Simulation summary

third transition state in the aqueous cleavage of the Ge-Ge bond of GeH2(GeH3)-GeH3 (a cluster model of germanium) by F⁻, 6 further explicit waters, etchant at 1 mol/L, direct path with no adduct; at this point: H transfer
functional: B3LYP-D4/C-PCM
Ge–Ge_LG distance (LG: leaving group): 4.240 angstrom
magnitude of the imaginary wavenumber: 1363 cm⁻¹